Calculated properties

| formula | case | method | remark | ΔE_B(Be 1s) relative to Be_Ga (q = -1) [eV] |
|---|---|---|---|---|
| zinc blende GaAs | Be_{Ga}–Li_{i} center, charge 0, atom: Be with 4 As at 2.24 to 2.35 Å and 1 Li at 2.41 Å, part of the defect | HSE06 ΔSCF on r²SCAN geometries | such values missed their lab check, which had only other elements; one k-point can split like atoms by about 0.3 eV | 0.46 |